Computed values

Task: estimate the r2SCAN+D3(BJ) result for the AuSc3O6 (100) surface (P-1) (film thickness 12.7 Å).
Answer: surface energy 1.8 J/m2

Task: estimate the r2SCAN result for the Zn3BeS2Se2 (11-20) surface (R3m) (film thickness 9.5 Å).
Answer: electron affinity 3.2 eV

Task: estimate the r2SCAN result for InAu2Pd (I-4m2).
Answer: lattice constant a 4.143 Å, lattice constant c 8.138 Å, density 14.62 g/cm³, mean distance to the nearest neighbour 2.904 Å and shortest distance between two atoms 2.904 Å

When undoped CaF2 (Fm-3m) is measured, the band gap is 12.5 eV.
Task: estimate the HSE06 result for Nb substituting for Ca in CaF2 (Fm-3m) (1 in 8).
Answer: theoretical widest gap near the Fermi level 6.652 eV, theoretical gap between filled and empty levels 1.260 eV, net spin moment of the cell 1 μB and largest spin moment on one atom 0.789 μB

Task: estimate the PBEsol result for a (100) surface slab of CuNiLaSi2 (thickness t ≈ 8 Å (ordered-cell indices), Au substitution at the outermost Cu sites).
Answer: theoretical band gap 0.0 eV

Q: What does PBEsol give for Ca2MgCu3Sn4 (C222)?
A: The lattice constant a is 6.136 Å, the lattice constant b is 6.161 Å and the lattice constant c is 11.45 Å.

Task: estimate the PBEsol result for a neutral strontium monovacancy (VSr) (14-fold site) in Au4Mg4Sr3 (Immm) (33-atom cell, μi = μi(pure element)).
Answer: defect formation energy 2.9 eV

Q: What does HSE06 give for the D03 WTa3 (110) surface (film thickness 9.2 Å)?
A: The work function is 4.9 eV.

Q: What does HSE06 give for a (110) film of Zr3Ag5 (about 7 Å thick, with Au for the outermost Ag)?
A: The theoretical band gap is 0.0 eV.

Task: estimate the HISS result for La substituting for Sr in BaSrZnAl (R3m) (1 in 7).
Answer: density of states within about 0.4 eV of the Fermi level 0.752 states/eV per atom

Q: What does HSE06 give for the CoAuO2 (11-20) surface (R-3m) (film thickness 12.9 Å)?
A: The electron affinity is 4.1 eV.

Task: estimate the PBEsol result for InIr7 (Fm-3m).
Answer: density of states within about 0.4 eV of the Fermi level 0.816 states/eV per atom

Q: What does TM give for IrCr (P-6m2)?
A: The volume is 13 Å³/atom.

Q: What does r2SCAN give for Ir substituting for Co in CoSi (P21/c) (1 in 16)?
A: The lattice constant a is 4.336 Å, the lattice constant b is 4.355 Å, the lattice constant c is 5.180 Å, the mean distance from the doped site to its 13 nearest neighbours is 2.584 Å and the change in volume per atom is 2.030 %.

Q: What does r2SCAN+rVV10 give for the (100) surface of BaPd2P4 (I4/mmm) (3.4 Å film) (remark: doubtful: it includes the strain energy of another functional's geometry)?
A: The surface energy is 1.0 J/m2.

Q: What does PBEsol give for a zirconium substitutional on lanthanum (ZrLa) in Co2RhLa6 (P-31m) (substitution level 1/18)?
A: The substitution energy is 0.7 eV.